formula, symmetry, system, method, remark, maximum zone-center phonon frequency (no LO-TO splitting) [cm^-1]
TaNiSi, #216, +2% biaxial (001) strain at constant perpendicular cell length, HSE06, without LO-TO splitting, 300